Computed values

formula; space group; system; theory; remark; result
Sr2Au3Al6; P31m; Ca substituting for Sr, 1 in 6; r²SCAN-L; doubtful: it includes the strain energy of another functional's geometry; energy of substitution -0.05 eV
AgInSe2; R-3m, #166; phosphorus substitutional on indium (P_In), 1 in 7; r²SCAN; -; average DOS within approximately ±0.4 eV of the Fermi level 0.121 states/eV per atom
ZrAu2Al; P63/mmc, #194; (10-10) surface, 11.5 Å film; MS-B86bl; doubtful: it includes the strain energy of another functional's geometry; surface energy 1.84 J/m²
Ti5Co3Al2; P4/mmm, #123; (110) surface, 8.1 Å film; PET-OMat-S (machine-learned potential); -; surface energy 1.64 J/m²
CuSnSb; F-43m, #216; (110) surface, 9.1 Å film; r²SCAN; -; surface energy 0.46 J/m²
SrIrCuZn; R3m, #160; (11-20) surface, 4.3 Å film; HSE06; -; theoretical band-gap energy 0.00 eV
Ti3VC2; P63/mmc, #194; tungsten substitutional on vanadium (W_V), 1 in 8; r²SCAN; doubtful; energy of substitution -1.45 eV
Pd6AuCu2Sn3; Pmmm, #47; gallium substitutional on copper (Ga_Cu), 25% Ga; HSEsol; -; average DOS within approximately ±0.4 eV of the Fermi level 0.318 states/eV per atom
Ca6GaAu7; R3, #146; close pair; PBEsol; -; average DOS within approximately ±0.4 eV of the Fermi level 0.458 states/eV per atom
InAl5P4Sb2; P3m1, #156; -; r²SCAN; -; "lattice parameter a 4.060 Å; unit cell dimension c 20.19 Å"
Li3AlGa2O6; C2/m; -; LDA; -; directional harmonic mean hole mass ⟨1/mh*⟩⁻¹ 1.595 m0
InGaAl3Sb5; Imm2, #44; neutral indium-on-aluminum antisite defect (In_Al) (site 3 of 3), 50-atom cell, from the pure elements; PET-OMat-S+D3(BJ) (machine-learned potential); -; energy of formation 0.09 eV